First-principles data

Compound & Space group & Theory & Remark & Result \\
\hline
SrCd3C4N8 & R-3m & mBJ & doubtful & harmonic average of the effective mass of holes over crystal directions 0.941 m0 \\
ordered RbIn0.5Al0.5S2 & P2/m & optPBE-vdW & - & harmonic average of the effective mass of holes over crystal directions 0.809 m0 \\
Tl2MgSiS4 & I-42m & rMGGAC & - & harmonic average of the effective mass of holes over crystal directions 0.702 m0 \\
ScTaO4 (scandium tantalate) & C2/m & r²SCAN & doubtful & harmonic average of the effective mass of holes over crystal directions 6.934 m0 \\
Pd2GeO6 & C2/m & LDA+U & - & harmonic average of the effective mass of holes over crystal directions 2.142 m0 \\
Na2H2S & C2/c & WC & doubtful & harmonic average of the effective mass of holes over crystal directions 2.808 m0 \\
half-Heusler ZrIrSb & - & LDA & - & harmonic average of the effective mass of holes over crystal directions 0.367 m0 \\
CuHg2ScTe4 & Cm & r²SCAN & doubtful & harmonic average of the effective mass of holes over crystal directions 0.665 m0 \\
Ge2HfO4 & P4_2/mbc & N12 & doubtful & harmonic average of the effective mass of holes over crystal directions 1.779 m0 \\
CaZn7O8 & P3m1 & PBEsol & - & harmonic average of the effective mass of holes over crystal directions 0.604 m0; shear modulus (VRH average) 34.66 GPa; VRH-averaged elastic modulus E 95.64 GPa; second-order elastic constant C11 183.1 GPa; second-order elastic constant C12 115.5 GPa \\
ZnHfN2 & I4_1/amd & PBEsol & - & harmonic average of the effective mass of holes over crystal directions 0.560 m0 \\
CaLu2SnO6 & R3 & MGGAC & doubtful & harmonic average of the effective mass of holes over crystal directions 4.544 m0 \\
Zn3Sc2O6 & R3m & LDA & - & harmonic average of the effective mass of holes over crystal directions 0.990 m0 \\
CsTlCu2Cl4 & I222 & HSEsol+SOC & - & harmonic average of the effective mass of holes over crystal directions 1.466 m0 \\
Rb2ZnGeS4 & I-42m & r²SCAN & - & harmonic average of the effective mass of holes over crystal directions 0.864 m0 \\
ZnSiN2 (zinc silicon nitride) & R3m & TASK & - & harmonic average of the effective mass of holes over crystal directions 0.753 m0 \\
ScVO4 (scandium vanadate) & P2/c & rev-vdW-DF2+U & - & harmonic average of the effective mass of holes over crystal directions 1.372 m0 \\
B3PAsSb & Imm2 & mBJ & - & harmonic average of the effective mass of holes over crystal directions 0.266 m0 \\
Rb2AsOF5 & I4mm & r²SCAN & doubtful & harmonic average of the effective mass of holes over crystal directions 4.182 m0 \\
K2NaInI4 & P2/m & r²SCAN & - & harmonic average of the effective mass of holes over crystal directions 1.222 m0 \\
NaBaAlH6 & F-43m & EV93 & - & harmonic average of the effective mass of holes over crystal directions 0.938 m0 \\
PoAlGaS4 & I-4 & r2SCAN+D3(BJ) & - & harmonic average of the effective mass of holes over crystal directions 0.962 m0 \\
ordered AlP0.4Sb0.2As0.4 & C2 & PBEsol & - & harmonic average of the effective mass of holes over crystal directions 0.333 m0; shear modulus (VRH average) 39.22 GPa; VRH-averaged elastic modulus E 99.81 GPa; maximum zone-centre phonon frequency ω_max of the modelled cell 413.3 1/cm; enthalpy of mixing ΔH_mix from the C2 end members Al5P2As3 and Al5P2Sb3 8.148 meV per atom; Poisson's ratio νH in the Hill approximation 0.272 \\
InGa2BAsP3 & Cm & HSEsol+SOC & - & harmonic average of the effective mass of holes over crystal directions 0.229 m0; enthalpy of mixing ΔH_mix from the Cm end members InGa2BAs4 and InGa2BP4 32.52 meV per atom \\